* (Sr, Mo):HfO2, antipolar orthorhombic Pbca, Sr/(all cations) = 3.12%, Mo/(all cations) = 3.12%, unstressed, disorder represented by a single Hf30SrMoO64 quasirandom cell: r2SCAN+rVV10 effective coordination of O atoms 3.4, average first-shell bond length of O 2.124 Å
* a-SiO2-coated a-InGaZnO4 (model structure 2), O atom (bonded to 1 H at 0.97 Å, 1 Si at 1.70 Å and 1 In at 2.23 Å; bonded to the added H; 0.6 Å into the amorphous SiO2 from the interface) at N on O's site with added H (charge +6; 0.2 Å into the amorphous InGaZnO4 from the interface) in a stack: HSE06 hybrid DFT (remark: one small model of the interface; includes a wider rearrangement of the stack; an unsure alignment) ground-state IAO charge of O -0.77 e
* LaAlO3 (amorphous), reaction Al-O + H2 → Al-H + H-O of one molecule with one Al-O bond, attack on Al with 4 O ligands, at one bond of length 1.76 Å selected for a low TS, leaving O attached to 1 Al and 3 La at 84°, 123° and 131° relative to the bond: PBE0-D3(BJ) on r2SCAN+rVV10 geometries (remark: a learned potential made the glass; the attacked bond doesn't fully break; a higher saddle may lie on the way) calculated band gap Eg at Γ for the transition structure 5.77 eV
* gaseous ZrCl4, name: zirconium tetrachloride: binary-encounter-Bethe (BEB) theory on G0W0 levels//ωB97X-D3(BJ) (remark: not checked against measurements) total ionisation cross section σ_ion for 15 eV electrons 2.07 Å², total ionisation cross section σ_ion for 20 eV electrons 6.54 Å², total ionisation cross section σ_ion for 30 eV electrons 12.2 Å², total ionisation cross section σ_ion for 50 eV electrons 16.5 Å², total ionisation cross section σ_ion for 70 eV electrons 17.3 Å², total ionisation cross section σ_ion for 100 eV electrons 16.6 Å²
* gas-phase dissociative ionization e⁻ + AlCl2(dmp) → AlCl(dmp)⁺ + Cl + 2 e⁻, dmp: 3-dimethylaminopropyl: CCSD(T)//ωB97X-D3(BJ) (remark: not checked against measurements) 0 K thermochemical limit for the reaction 10.71 eV
* hydroxylated anatase-phase TiO2 (001), terminal OH site density 4.7 per nm², reaction O-H* + O-TiI3* → (O)2TiI2* + HI (later ligand exchange; following O-H* + TiI4 → O-TiI3* + HI; the grafted Ti is bonded to one O and one OH of the surface), A = 1.28 nm² per surface cell: rev-vdW-DF2//r2SCAN+rVV10 (remark: not checked against measurements) ΔE to the non-interacting products (reaction energy) 0.30 eV, reaction energy ΔE before by-product desorption, products adsorbed 0.05 eV, ΔE_des of the gaseous product 0.25 eV
* Si-Ge bond breaking by NH2O⁻(aq) in SiGe modeled as a Si(OH)3-GeH3 cluster, 3 extra explicit H2O, [etchant] = 1 M, associative pathway: ωB97M-V/SMD//B3LYP-D4 (remark: this method missed its lab check; ωB97M-V's barriers for Ge and SiGe are far above those from measured etch rates) largest free energy barrier at 25 °C measured from the reactants or any preceding minimum 41.6 kJ/mol, log₁₀(k_TST/s⁻¹) per bond (25 °C, [etchant] = 1 M) 5.5
* elementary step CHCN* → CH* + CN* over Al/Cu-terminated η2-CuAl(001) with lattice axes ordered b < c < a: harmonic transition-state theory on optB88-vdW//rev-vdW-DF2 (remark: the same calculation in rev-vdW-DF2 missed its lab check on barriers) lg(k_fwd/s⁻¹) at 200 °C -7.5, lg(k_fwd/s⁻¹) at 300 °C -3.8, lg(k_fwd/s⁻¹) at 400 °C -1.2, log10(k_rev/s⁻¹) at 300 °C, per site at unit coverages 0.8
* Al7BN8 (space group Cm), Pd on Al's site, an ordered alloy, on the 4b site with 4 N neighbours at a mean 1.90 Å: HSE06 hybrid DFT nearest-neighbour distance dNN of Pd (neighbour: N), charge -1 2.10 Å, Pd displacement from the ideal lattice site, charge state -1 0.27 Å, nearest-neighbour distance dNN of Pd (neighbour: N), charge -2 2.09 Å, Pd displacement from the ideal lattice site, charge state -2 0.47 Å, nearest-neighbour distance dNN of Pd (neighbour: N), charge -3 2.08 Å, Pd displacement from the ideal lattice site, charge state -3 0.61 Å
* zircon-type HfSiO4, complex of an oxygen-site vacancy and a fluorine-for-oxygen substitution, charge -2, spin 1/2, about Cs symmetry, nucleus: Si with 2 O at 1.75 Å and 1 Hf at 2.51 Å, 2.51 Å from the atom with the most spin: r2SCAN on HSE06 geometries Voronoi atomic spin population ρ 0.244 electrons
* Al diffusion along the coincidence interface of Ru(0001) with Si-terminated 3C-SiC(111), 4:3 surface unit cells, twist angle 30°, in-plane strain in SiC of 1.4% and 1.4%: DFT (PBEsol) (remark: the same calculation in r2SCAN missed its lab check; an idealized interface) energy difference between substitutional Al and the most stable state of Al there 0.00 eV, energy of the Al_Ru–V_Ru pair relative to the most stable Al state there 2.04 eV
* NH2-terminated α-cristobalite SiO2(101) (4.9 NH2/nm²), surface N atom (bonded to H and Si, and to Sn of the adsorbate; donating an H bond to N; level with the adsorbate-free surface's top heavy atom) beside the adsorbed product of the step N-H* + Sn(NMe2)4 → N-Sn(NMe2)3* + HNMe2, at a coverage of 0.61/nm²: HSE06 ΔSCF on r2SCAN+rVV10 geometries (remark: its lab check passed, but had no case like this; one of several forms of this termination; the surface is metastable, as it has a lower form; the product may have lower forms) N 1s BE (vs. E_vac of the adsorbate-free surface, one-point calibration to experiment) 401.86 eV
* gas-phase reaction Mn(SiH3)(CO)5 → Mn(SiH3)(CO)4 + CO: a collision-limit estimate on PBE0-D3(BJ) (remark: not checked against measurements) log10(k∞,max/s⁻¹) at 200 °C -2.5, log10(k∞,max/s⁻¹) at 300 °C 1.2, log10(k∞,max/s⁻¹) at 400 °C 3.8
* one Hf adatom at the A step of Os(0001), the step with a square microfacet: RPBE (remark: the same calculation in r2SCAN+rVV10 missed its lab check on metal adatoms) step-foot adsorption energy, E_ads = E(slab+atom) − E(slab) − E(atom) -7.811 eV
* adsorbed Si2Cl6 on Si-terminated TaSi2(10-12) carrying 15.7 pre-adsorbed F per nm², in-plane cell area 1.53 nm²: r2SCAN+rVV10//rev-vdW-DF2 (remark: the same calculation in rev-vdW-DF2 missed its lab check on clean surfaces; the surface itself rearranges; the layer rearranges into a lower form than its reference; the layer has a lower arrangement that the search missed; the search may have missed a lower arrangement of the layer; may include a further rebuilding of the surface) E_ads (negative if bound) -0.47 eV, coverage-induced change in adsorption energy from the clean surface (positive if weaker) 0.07 eV
* In-Zn-O in the amorphous phase (In:Zn at. ratio 5:1), O atom (bonded to 4 In at 2.08 to 2.30 Å), melt-quench model no. 5, without defects: r2SCAN meta-GGA (remark: such values missed their lab check; a learned potential made the glass) ¹⁷O quadrupolar coupling constant C_Q 1.61 MHz, electric field gradient asymmetry parameter 0.76